According to HSE06 + spin-orbit coupling, the AlxGa1−xN (x = 0.1875)/AlxGa1−xN (x = 0.75) interface, strained to AlN (0001) (remark: this method failed a lab check: barrier for holes) has a band offset VBM(first layer) − VBM(second layer) of 0.616 eV.
At the a dielectric-dependent hybrid + spin-orbit coupling level, the β-Al0.5In0.25Ga1.25O3/β-(AlxGa1−x)2O3 (x = 0.375) interface, strained to β-Al0.75Ga1.25O3 (010) (remark: this method failed a lab check: barrier for holes) shows a band offset VBM(first layer) − VBM(second layer) of 0.111 eV.